Computed values

At the r²SCAN level, the Ti-Pd-Ga-Bi compound Ti₂Pd₂GaBi (space group I4̄2d) shows a volume of 19.2 Å³ per atom.
According to r²SCAN, the Fe-Ni-Rh compound FeNiRh (space group Imm2) has a site moments (Fe) of 3.26 μB, a site moments (Ni) of 0.98 μB and a site moments (Rh) of 0.88 μB.
At the r2SCAN+rVV10 level, Y₆ScSe₈ (yttrium scandium selenide) (space group Fm3̄m) shows a mean Bader charge (Y) of 1.76 e, a mean Bader charge (Sc) of 1.67 e and a mean Bader charge (Se) of -1.53 e.
At the r2SCAN+rVV10 level, Rb₂MnCr₂Se₆ (rubidium manganese chromium selenide) (space group C2/m) shows a magnetisation of 0.37 T.
According to r2SCAN+rVV10, MnAl₂Te₄ (manganese aluminum telluride) (space group P4̄2m) has a mean Bader charge (Mn) of 0.95 e, a mean Bader charge (Al) of 1.98 e and a mean Bader charge (Te) of -1.23 e.
According to r²SCAN, the Ca-Ag compound Ca₂Ag₇ (space group Cmcm) has a plasma frequency of 4.66 eV, a rms Fermi velocity of 7.13 ×10⁵ m/s, a resistivity times mean free path of 17.0 ×10⁻¹⁶ Ω m², a lowest plasma frequency of 4.39 eV, a highest plasma frequency of 5.07 eV and a resistivity times mean free path along best axis of 15.2 ×10⁻¹⁶ Ω m².
According to r2SCAN+rVV10, C₆H₁₃N₃O₉S₂ (space group P1̄) has a nearest neighbours (H–N) of 1.03 Å, a nearest neighbours (H–O) of 1.03 Å, a nearest neighbours (C–H) of 1.08 Å, a nearest neighbours (C–O) of 1.22 Å, a nearest neighbours (C–C) of 1.38 Å and a nearest neighbours (O–S) of 1.44 Å.
According to r2SCAN+U+rVV10, Pb₂Cu₃O₂(NO₃)₂(SeO₃)₂ (space group Cmc2₁) has an energy above hull of 19 meV/atom, a density of 5.02 g/cm³ and a formation energy with spin-orbit coupling of -0.829 eV/atom.